Calculated properties

With r2SCAN, we obtain for BiCu3Al4O12 (No. 204) a heat of formation of -2.04 eV per atom.

With r2SCAN, we obtain for the LaBe2Ge2(103) surface (No. 139) a r²SCAN adsorption energy E_ads of molecularly adsorbed CH4 of -0.18 eV.

With r2SCAN, we obtain for the MnAl2O5(100) surface (No. 63) a surface energy of 1.23 J/m^2.

Calculations on CuAl (No. 51) with r2SCAN yield a net spin moment of 0.00 μ_B/atom.

Calculations on Zn8Ga4NbSb3N16 (No. 1) with HSEsol yield a computed electronic band gap of 2.55 eV.

With r2SCAN, we obtain for GdSi62P (No. 160) (remark: the magnetic order is undecided) a largest atomic magnetic moment of 7.02 Bohr magnetons, a magnetization of 0.06 T and a magnetic energy difference ΔE = E_other − EFM (lowest-energy other order) of -1 meV per magnetic atom.

Calculations on the La7Al8ThO24(10-10) surface (No. 155) with r2SCAN yield a surface energy of 1.56 J/m^2.

Calculations on a (110) slab of Y2O2(CO3) (No. 63) with r2SCAN yield a surface energy of 0.66 J/m^2.